HfN₂Zr (P6̄m2); MACE-MPA-0 (machine-learned potential); atomic volume 12.0 A^3/atom
WSi2C3 (I-4m2); DFT (PBEsol); incompressibility 226 GPa